HfGeBr6 (R3), gap: HSE06, wavelength: 201, period: 104, width: 31, height: 156 | Meep, on r2SCAN with the gap of HSE06 | wire-grid PER at 201 nm: 44.1 dB | wire-grid transmittance T at λ = 201 nm: 28 %